Calculated properties

Ba4Mn3NiAs4N2 (P1); DFT-r2SCAN (remark: doubtful); magnetization M: 0.79 μ_B/atom
H2CoO2 (P-3m1), sheet, 1 layer; rMGGAC; magnetization M: 0.60 μ_B/atom
Fe3Co2 (P4/mmm), (110) surface, 4.0 Å film; DFT-r2SCAN; magnetization M: 2.47 μ_B/atom
(100) K3NiO2 surface (P4_2/mnm), 12.0 Å film; r²SCAN+rVV10; magnetization M: 0.17 μ_B/atom
Fe2Co (P-3m1); PBEsol+SOC; magnetization M: 2.27 μ_B/atom
(110) K2NaCrH6 surface (Fm-3m), 5.7 Å film; GAM; magnetization M: 0.30 μ_B/atom
plutonium diantimonide (PuSb2) (Cmce), (110) facet, 8.6 Å film; DFT-PBEsol; magnetization M: 1.79 μ_B/atom
chromia (Cr2O3) (Immm), (010) facet, 7.7 Å film; LDA+U (remark: not the ground state); magnetization M: 1.20 μ_B/atom